First-principles data

compound, space group, functional, calculated band gap [eV]
Pd2Au7, No. 162, r²SCAN, 0.0